According to r2SCAN, β-tin [I4$_1$/amd, tetragonal] has a DOS within ~0.2 eV of E$_F$ of 0.443 states/eV per atom and a mean Fermi velocity ⟨v$_F$⟩ of 13.25 10⁵ m/s.